Calculations on Fe9Sn (C2/m) with r²SCAN yield an average volume per atom of 12.6 Å³ per atom.
With r²SCAN, we obtain for Ta3BC2 (Pmmm) an average volume per atom of 11.2 Å³ per atom.
Calculations on Pd2SnBi2 (Cmcm) with r²SCAN+rVV10 yield an average volume per atom of 23.3 Å³ per atom.
Calculations on TiAg5Hg (P4mm) (no spin) with r²SCAN yield an average volume per atom of 17.6 Å³ per atom.